Calculated properties

| crystal | space group | case | method | result |
|---|---|---|---|---|
| CaPRb4 | #164 | - | DFT-r2SCAN | Allen-Dynes logarithmic average frequency ω_ln (r2SCAN, any SOC correction included) 3.4 meV |
| C4Sc2Zr | #123 | spin-orbit: if heavy | DFT-r2SCAN | Allen-Dynes logarithmic average frequency ω_ln (r2SCAN, any SOC correction included) 39.1 meV; clean-limit London penetration depth (r2SCAN, with any spin-orbit correction) 51 nm; intrinsic coherence length ξ_0 (r²SCAN, SOC-corrected where applicable) 592 nm; r2SCAN Fermi-surface spread of the superconducting gap Δ_k, including any spin-orbit correction 40 %; product λ⟨ω²⟩ of EPC constant and mean square phonon frequency in r2SCAN, with any SOC correction 1141 meV² |
| C9Mo4Sc3Zr2 | #166 | spin-orbit: if heavy | DFT-r2SCAN | Allen-Dynes logarithmic average frequency ω_ln (r2SCAN, any SOC correction included) 26.3 meV; clean-limit London penetration depth (r2SCAN, with any spin-orbit correction) 86 nm; intrinsic coherence length ξ_0 (r²SCAN, SOC-corrected where applicable) 7 nm; r2SCAN Fermi-surface spread of the superconducting gap Δ_k, including any spin-orbit correction 48 %; product λ⟨ω²⟩ of EPC constant and mean square phonon frequency in r2SCAN, with any SOC correction 1883 meV² |
| Ga3S4 | #227 | spin-orbit: if heavy | DFT-r2SCAN | Allen-Dynes logarithmic average frequency ω_ln (r2SCAN, any SOC correction included) 17.7 meV; clean-limit London penetration depth (r2SCAN, with any spin-orbit correction) 58 nm; intrinsic coherence length ξ_0 (r²SCAN, SOC-corrected where applicable) 400 nm; r2SCAN Fermi-surface spread of the superconducting gap Δ_k, including any spin-orbit correction 36 %; product λ⟨ω²⟩ of EPC constant and mean square phonon frequency in r2SCAN, with any SOC correction 320 meV² |
| AlB2-type vanadium diboride | - | spin-orbit: if heavy | DFT-r2SCAN | Allen-Dynes logarithmic average frequency ω_ln (r2SCAN, any SOC correction included) 43.9 meV; product λ⟨ω²⟩ of EPC constant and mean square phonon frequency in r2SCAN, with any SOC correction 903 meV² |
| BBe4C | #123 | spin-orbit: if heavy | DFT-r2SCAN | Allen-Dynes logarithmic average frequency ω_ln (r2SCAN, any SOC correction included) 55.2 meV; clean-limit London penetration depth (r2SCAN, with any spin-orbit correction) 38 nm; intrinsic coherence length ξ_0 (r²SCAN, SOC-corrected where applicable) 558 nm; r2SCAN Fermi-surface spread of the superconducting gap Δ_k, including any spin-orbit correction 34 %; product λ⟨ω²⟩ of EPC constant and mean square phonon frequency in r2SCAN, with any SOC correction 1710 meV² |
| N2YZr | #166 | spin-orbit: if heavy | DFT-r2SCAN | Allen-Dynes logarithmic average frequency ω_ln (r2SCAN, any SOC correction included) 37.5 meV; clean-limit London penetration depth (r2SCAN, with any spin-orbit correction) 39 nm; intrinsic coherence length ξ_0 (r²SCAN, SOC-corrected where applicable) 461 nm; r2SCAN Fermi-surface spread of the superconducting gap Δ_k, including any spin-orbit correction 41 %; product λ⟨ω²⟩ of EPC constant and mean square phonon frequency in r2SCAN, with any SOC correction 909 meV² |
| Mg2Ti6Zn | #139 | spin-orbit: if heavy | DFT-r2SCAN | Allen-Dynes logarithmic average frequency ω_ln (r2SCAN, any SOC correction included) 19.3 meV; clean-limit London penetration depth (r2SCAN, with any spin-orbit correction) 98 nm; intrinsic coherence length ξ_0 (r²SCAN, SOC-corrected where applicable) 58 nm; r2SCAN Fermi-surface spread of the superconducting gap Δ_k, including any spin-orbit correction 157 %; product λ⟨ω²⟩ of EPC constant and mean square phonon frequency in r2SCAN, with any SOC correction 344 meV² |
| BaNb3O6 | #189 | spin-orbit: if heavy | DFT-r2SCAN | Allen-Dynes logarithmic average frequency ω_ln (r2SCAN, any SOC correction included) 30.3 meV; product λ⟨ω²⟩ of EPC constant and mean square phonon frequency in r2SCAN, with any SOC correction 375 meV² |
| delta-titanium(III) nitride | - | spin-orbit: if heavy | DFT-r2SCAN | Allen-Dynes logarithmic average frequency ω_ln (r2SCAN, any SOC correction included) 33.6 meV; clean-limit London penetration depth (r2SCAN, with any spin-orbit correction) 33 nm; intrinsic coherence length ξ_0 (r²SCAN, SOC-corrected where applicable) 49 nm; r2SCAN Fermi-surface spread of the superconducting gap Δ_k, including any spin-orbit correction 36 %; product λ⟨ω²⟩ of EPC constant and mean square phonon frequency in r2SCAN, with any SOC correction 1271 meV² |
| Cd4InO5 | I4/m | spin-orbit: if heavy | DFT-r2SCAN | Allen-Dynes logarithmic average frequency ω_ln (r2SCAN, any SOC correction included) 31.2 meV; product λ⟨ω²⟩ of EPC constant and mean square phonon frequency in r2SCAN, with any SOC correction 345 meV² |
| N5Zr6 | #12 | spin-orbit: if heavy | DFT-r2SCAN | Allen-Dynes logarithmic average frequency ω_ln (r2SCAN, any SOC correction included) 28.7 meV; clean-limit London penetration depth (r2SCAN, with any spin-orbit correction) 60 nm; intrinsic coherence length ξ_0 (r²SCAN, SOC-corrected where applicable) 74 nm; r2SCAN Fermi-surface spread of the superconducting gap Δ_k, including any spin-orbit correction 69 %; product λ⟨ω²⟩ of EPC constant and mean square phonon frequency in r2SCAN, with any SOC correction 914 meV² |
| COZr2 | #166 | spin-orbit: if heavy | DFT-r2SCAN | Allen-Dynes logarithmic average frequency ω_ln (r2SCAN, any SOC correction included) 29.8 meV; clean-limit London penetration depth (r2SCAN, with any spin-orbit correction) 41 nm; intrinsic coherence length ξ_0 (r²SCAN, SOC-corrected where applicable) 455 nm; r2SCAN Fermi-surface spread of the superconducting gap Δ_k, including any spin-orbit correction 54 %; product λ⟨ω²⟩ of EPC constant and mean square phonon frequency in r2SCAN, with any SOC correction 672 meV² |
| copper ditelluride | #205 | spin-orbit: if heavy | Eliashberg theory (on r2SCAN's linear response, with PBEsol's spin-orbit correction) | Allen-Dynes logarithmic average frequency ω_ln (r2SCAN, any SOC correction included) 8.8 meV; clean-limit London penetration depth (r2SCAN, with any spin-orbit correction) 83 nm; intrinsic coherence length ξ_0 (r²SCAN, SOC-corrected where applicable) 284 nm; product λ⟨ω²⟩ of EPC constant and mean square phonon frequency in r2SCAN, with any SOC correction 64 meV² |
| ScS | P63/mmc | spin-orbit: if heavy | DFT-r2SCAN | Allen-Dynes logarithmic average frequency ω_ln (r2SCAN, any SOC correction included) 24.5 meV; product λ⟨ω²⟩ of EPC constant and mean square phonon frequency in r2SCAN, with any SOC correction 240 meV² |